Calculated properties

Formula, Space group, System, Functional, Calculated band gap [eV], measured
rhombohedral In2ScB2N5, R3m, using the In2GaB2N5 cell parameters, HSE, 2.23, -
tetragonal Sc-Ta-Al compound ScTa2Al4, I4/mmm, using the ScTa2Ga4 cell parameters, HSE, 0.00, -
KAg2PSe4, I222, -, r²SCAN, 0.70, -
scheelite-type yttrium orthovanadate, -, -, GGA-PBEsol, 2.71, YVO4 (I41/amd): band gap 3.8 eV
Au8Zn2Al, C2/m, -, HSE, 0.00, -
hexagonal Fe-Co compound FeCo3, P-6m2, -, PBEsol+DMFT, 0.00, -
trigonal lanthanum yttrium lutetium oxide La2Y3LuO9, P3m1, -, HSEsol, 5.42, -
tetragonal potassium titanium tungsten nitride K2TiWN4, I-4, -, WC, 1.96, -
orthorhombic BaPb2Te2Se, Immm, using the SrPb2Te2Se cell parameters, RS-DDH, 1.52, -
rhombohedral Pt-Au compound PtAu, R-3m, -, WC, 0.00, "Au0.5Pt0.5 (alloy): band gap 0 eV (metallic, no gap)"
AlSe2, P-3m1, -, LDA, 0.00, -
orthorhombic Mg3TeSe2, Immm, -, RS-DDH, 1.60, -